Q: What does r2SCAN+D3(BJ) give for VHf2SSe5 (space group Cm)?
A: The formation enthalpy is -1.33 eV per atom.

Q: What does DFT (r2SCAN) give for Ag<sub>6</sub>GeIn (space group No. 69)?
A: The cell volume per atom is 18.0 Å³ per atom.

Task: estimate the hybrid DFT (HSE06) result for B<sub>2</sub>O<sub>6</sub>PtSr (space group No. 148) (-3.6% biaxial strain in the (0001) plane).
Answer: electron effective mass 1.79 m_e

Task: estimate the DFT (LDA) result for CsO<sub>4</sub>RbRe (space group No. 82).
Answer: total magnetic moment per atom 0.14 μB/atom